Computed values

DD-r2SCANH with spin-orbit coupling predicts that orthorhombic Li2CdCl4 in Imma has a DD-r²SCANH direct–fundamental gap difference E_g,dir − E_g of 0.00 eV. DFT (r2SCAN) gives monoclinic BaMn3O6 in C2 a B_0 of 124 GPa. DFT-PBEsol predicts that orthorhombic Mg3RhSn in Cmcm has a G of 32 GPa and a Young's modulus of elasticity of 85 GPa. r2SCAN+DMFT at 600 K with a fixed double counting, paramagnetic predicts that Cu3Ru4O12 in Im-3 (double counting: fixed, kelvin: 600) has a DMFT spectral gap in the paramagnetic state of 0.0 eV, a largest long-lived local moment along one axis in paramagnetic DMFT of 0.69 μ_B and a maximum instantaneous local moment along a single axis (DMFT) of 1.72 μ_B. band alignment (HSE06, as a correction to r2SCAN) gives a (0001) slab of tetradymite (Bi2Te2S) (against: InP) a conduction-band discontinuity ΔE_C with respect to InP (HSE06 hybrid functional) of -0.38 eV, a HSE06 valence band offset (hole barrier) from InP of 0.02 eV and a HSE06 min(CBO, VBO) vs. InP of -0.38 eV. DFT (r2SCAN) predicts that cubic Mn2Pt6B in Fm-3m has a crystallographic density D_x of 16.35 g/cc, an E_compound − E_competing phases of -38 meV/atom, an atomisation energy per atom of 5.73 eV/atom and an electronic DOS g(E_F) of 0.41 per eV per atom. hybrid DFT (HSE06) predicts that Ag2ZnIn2S5 in C2 has an atomic volume of 23.8 Å3/atom. DFT (r2SCAN) predicts that the orthorhombic CuPdS2(010) surface in Pmna has a specific surface energy of 0.63 J/m^2. r2SCAN+rVV10 gives Pb31TcSe32 in I4/mmm a crystallographic density D_x of 8.18 g/cc, an E_compound − E_competing phases of 35 meV/atom, an atomisation energy per atom of 3.59 eV/atom and an electronic DOS g(E_F) of 0.00 per eV per atom. DFT (r2SCAN) predicts that dilute-limit Co incorporation in orthorhombic HfRhSi in Pnma has a heat of solution of cobalt on the rhodium sublattice of -0.56 eV, a heat of solution of cobalt on the rhodium sublattice at the solubility limit of 0.15 eV and a volume change per Co atom substituting for Rh of -3.5 Å3. DFT (LDA) predicts that the (111) surface of Ni3CdN in Pm-3m (no spin) has a WF of 5.28 eV. DFT (r2SCAN) predicts that the (22-3) surface of Cu2ZnSiTeSe3 in Cm has a specific surface energy of 0.42 J/m^2.